{"formula": "Li₂CuMn₃O₈", "sg": "#166", "xc": "LDA", "total magnetic moment per atom [Bohr magnetons per atom]": 0.5}
{"formula": "La-123 (Ba₂LaCu₃O₇)", "sg": "#47", "case": "+2% biaxial strain parallel to (001)", "xc": "PBEsol", "remark": "doubtful", "strain energy [meV per atom]": 8.113, "mean biaxial stress (tension positive) [GPa]": 4.996}
{"formula": "In₃B₂As₂Sb₃", "sg": "#160", "xc": "PBE", "volumetric mass density [g cm⁻³]": 5.458, "average nearest-neighbor distance [Å]": 2.486, "lattice constant a [Å]": 4.179, "c-axis lattice parameter [Å]": 53.18, "average of the 4 shortest interatomic distances from the B site [Å]": 2.398}
{"formula": "ε-iron monosilicide", "sg": "#198", "xc": "PBE", "lowest zone-center optical phonon frequency (negative if imaginary) [cm-1]": 208.1}
{"formula": "CoNiGeSi", "sg": "P21/m", "xc": "PBE", "lattice constant a [Å]": 5.296, "b lattice parameter [Å]": 3.249, "c-axis lattice parameter [Å]": 5.916, "volumetric mass density [g cm⁻³]": 7.123, "average nearest-neighbor distance [Å]": 2.304, "angle between the a and c axes of the conventional cell [°]": 90.21}
{"formula": "TiSiC2", "sg": "P3m1", "case": "+2% biaxial strain in the (0001) plane, other dimensions held", "xc": "r2SCAN", "remark": "without LO-TO splitting", "highest Γ-point phonon frequency [cm-1]": 814}
{"formula": "NbSiC₂", "sg": "#160", "xc": "LDA", "density of states within about 0.2 eV of the Fermi energy [states/eV per atom]": 0.474, "mean Fermi speed [10⁵ m/s]": 3.305}
{"formula": "Be₃CdS₃Se", "sg": "#160", "xc": "r2SCAN", "lowest zone-center optical phonon frequency (negative if imaginary) [cm-1]": 47.92, "average high-frequency dielectric constant": 5.502, "directionally averaged long-wavelength refractive index": 2.345}
{"formula": "dibarium silicide (Ba₂Si)", "sg": "#225", "xc": "BLYP+D3(BJ)", "remark": "without LO-TO splitting", "highest Γ-point phonon frequency [cm-1]": 182}
{"formula": "TaCrCu₆", "sg": "#11", "xc": "PBE", "maximum site-projected spin moment [μB]": 3.210}
{"formula": "ordered Mg₀.₅Zn₀.₅O", "sg": "#160", "case": "-2.4% biaxial strain parallel to (0001)", "xc": "PBE0@PBE", "calculated E_gap [eV]": 4.2, "experiment": "Mg0.5Zn0.5O (alloy): band gap = 4.5 eV (film)"}
{"formula": "ordered Ge₀.₂Si₀.₈C", "sg": "#156", "xc": "PBE+D2", "CBM effective mass [m_e]": 0.37}